an O vacancy near the interface of Al-doped HfO2/SiO2 on Si(001) (0.8 Å into the amorphous SiO2 from interface 2, the first interface of SiO2 with HfO2, total charge 0, reaction: Si-Si + a free H atom → Si• + H-Si, or a bridge of H) was studied in DFT-r2SCAN (remark: one path at one site in one model; may include a change elsewhere in the stack; the start is hardly a minimum; not checked against measurements), where its EIS relative to neutral site + free H atom equals -0.02 eV. Within DFT-r2SCAN, an O vacancy adjacent to the Si(001)/SiO2 interface in model 3 (5.7 Å into the amorphous SiO2 from interface 1, total charge 0, reaction: Si-Si + a free H atom → Si• + H-Si, or a bridge of H) (remark: one path at one site in one model; the start is hardly a minimum; not checked against measurements) is found to have an EIS relative to neutral site + free H atom of -0.09 eV. an O vacancy near the interface of SiO2 on polar GaN surfaces (3.0 Å into the amorphous SiO2 from interface 1, the Ga face, (0001), of GaN against SiO2, total charge 0, reaction: among the atoms of Si-Si + a free H atom, a step that breaks Ga-O and forms Si-H) was studied in DFT-HSE06 (remark: one path at one site in one model; the start was held apart, and is no minimum; not checked against measurements), where its EIS relative to neutral site + free H atom equals -0.98 eV. vacant O site near the boundary between non-crystalline Al2O3 and non-crystalline SiO2 (0.9 Å into the amorphous SiO2 from interface 1, total charge 0, reaction: Si-Si + a free H atom → Si• + H-Si, or a bridge of H) was studied in RPBE (remark: one path at one site in one model; the start is hardly a minimum; the reactants have a lower arrangement; not checked against measurements), where its EIS relative to neutral site + free H atom equals 0.15 eV.